DFT results

amorphous indium gallium oxide with an atomic In:Ga ratio of 1:1, O atom (bonded to 3 In and 1 Ga at 1.85 to 2.42 Å), no defects, quench #3 by r2SCAN with semicore states (remark: such values missed their lab check; a learned potential made the glass) -> nuclear quadrupole coupling constant C_Q of ¹⁷O 2.88 MHz
amorphous In-Ga-Zn oxide (In:Ga:Zn = 2:3:1), O atom (bonded to 2 In and 1 Ga at 1.86 to 2.12 Å), defect-free, quenched sample 2 by HSE06 on r2SCAN geometries (remark: such values missed their lab check; a learned potential made the glass) -> nuclear quadrupole coupling constant C_Q of ¹⁷O 5.46 MHz
amorphous-phase In2O3, O atom (bonded to 3 In; 3.09 Å from the defect) at an O vacancy holding one H (charge +1; as H on metal; the missing O was bonded to 4 In; nearest metals In at 2.0 Å, In at 2.5 Å, In at 2.6 Å, In at 3.0 Å and In at 3.7 Å) by r2SCAN meta-GGA (remark: such values missed their lab check; a learned potential made the glass) -> nuclear quadrupole coupling constant C_Q of ¹⁷O 4.63 MHz, EFG tensor asymmetry 0.65
amorphous InGaZnO_x (In/Ga/Zn molar ratio 3/1/2), O atom (bonded to 2 In, 1 Ga and 1 Zn; 3.10 Å from the defect) at an O vacancy (charge +2; the missing O was bonded to 1 In, 1 Ga and 2 Zn; nearest metals Zn at 2.3 Å, In at 2.7 Å, Zn at 2.7 Å, Ga at 2.9 Å and Ga at 3.3 Å) by LAK on r2SCAN geometries (remark: such values missed their lab check; a learned potential made the glass) -> nuclear quadrupole coupling constant C_Q of ¹⁷O 3.37 MHz
amorphous-phase Ga2O3, O atom (bonded to 3 Ga; 2.40 Å from the defect) at an O vacancy holding two H (charge 0; as two H on metals; the missing O was bonded to 3 Ga; nearest metals Ga at 1.6 Å, Ga at 1.8 Å, Ga at 2.7 Å, Ga at 2.8 Å and Ga at 3.4 Å) by LAK on r2SCAN geometries (remark: such values missed their lab check; a learned potential made the glass) -> nuclear quadrupole coupling constant C_Q of ¹⁷O 5.43 MHz
amorphous InGaZnO4 with a low mass density of 4.75 g cm⁻³, O atom (bonded to 1 Ga and 2 Zn; 2.43 Å from the defect) at interstitial H (charge +1; as a hydroxyl; nearest metals Ga at 2.6 Å, In at 2.8 Å, Ga at 2.9 Å, Zn at 3.0 Å and Zn at 3.4 Å) by LAK on r2SCAN geometries (remark: such values missed their lab check; a learned potential made the glass) -> nuclear quadrupole coupling constant C_Q of ¹⁷O 3.39 MHz
amorphous Ga-Zn oxide (Ga:Zn = 5:1), O atom (bonded to 3 Ga and 1 Zn; to 2 Ga and 1 Zn without the defect; 2.50 Å from the defect) at interstitial H (charge -1; as H on metal; nearest metals Ga at 1.7 Å, Ga at 2.0 Å, Ga at 2.5 Å, Zn at 2.9 Å and Ga at 3.1 Å) by LAK on r2SCAN geometries (remark: such values missed their lab check; a learned potential made the glass; usually not the lowest form at this charge) -> nuclear quadrupole coupling constant C_Q of ¹⁷O 3.46 MHz
amorphous InGaZnO_x (In/Ga/Zn molar ratio 1/3/2), O atom (bonded to 2 In and 1 Ga; 3.03 Å from the defect) at interstitial H (charge +1; as a hydroxyl; nearest metals Ga at 2.4 Å, Ga at 2.5 Å, Ga at 2.5 Å, Ga at 2.7 Å and In at 3.2 Å) by LAK on r2SCAN geometries (remark: such values missed their lab check; a learned potential made the glass) -> nuclear quadrupole coupling constant C_Q of ¹⁷O 5.32 MHz
amorphous InGaZnO_x (In/Ga/Zn molar ratio 10/1/1), O atom (bonded to 3 In and 1 Zn; 3.09 Å from the defect) at interstitial H (charge -1; as a hydroxyl; nearest metals Zn at 2.5 Å, In at 2.6 Å, In at 2.7 Å, In at 3.4 Å and In at 3.6 Å) by r2SCAN meta-GGA (remark: such values missed their lab check; a learned potential made the glass; it may ionize in a larger cell; metals trap two of the electrons, and in HSE06 such forms are almost never as stable as charge +1; includes a lasting rearrangement of the glass) -> nuclear quadrupole coupling constant C_Q of ¹⁷O -2.97 MHz, EFG tensor asymmetry 0.75
amorphous InGaZnO_x (In/Ga/Zn molar ratio 1/1/2), O atom (bonded to 2 Ga and 1 Zn; 3.48 Å from the defect) at an O vacancy holding two H (charge 0; as two H on metals; the missing O was bonded to 3 In and 1 Zn; nearest metals In at 2.1 Å, Zn at 2.3 Å, In at 2.5 Å, In at 2.6 Å and Zn at 3.4 Å) by LAK on r2SCAN geometries (remark: such values missed their lab check; a learned potential made the glass; includes a lasting rearrangement of the glass) -> nuclear quadrupole coupling constant C_Q of ¹⁷O 4.84 MHz
amorphous indium gallium oxide with an atomic In:Ga ratio of 1:2, O atom (bonded to 2 In and 1 Ga at 1.84 to 2.19 Å), no defects, quench #2 by HSE06 on r2SCAN geometries (remark: such values missed their lab check; a learned potential made the glass) -> nuclear quadrupole coupling constant C_Q of ¹⁷O 5.11 MHz
amorphous InGaZnO_x (In/Ga/Zn molar ratio 1/3/6), O atom (bonded to 1 Ga and 2 Zn; to 1 Ga and 3 Zn without the defect; 2.93 Å from the defect) at an O vacancy holding two H (charge 0; as two H on metals; the missing O was bonded to 1 Ga and 3 Zn; nearest metals Zn at 2.0 Å, Zn at 2.1 Å, Ga at 2.6 Å, Zn at 2.8 Å and Zn at 3.3 Å) by HSE06 on r2SCAN geometries (remark: such values missed their lab check; a learned potential made the glass) -> nuclear quadrupole coupling constant C_Q of ¹⁷O 3.81 MHz